Computed values

crystal & space group & method & density of states within about 0.4 eV of the Fermi energy [states/eV per atom] \\
\hline
LuCu6O8 & Fm-3m & SCAN & 0.431 \\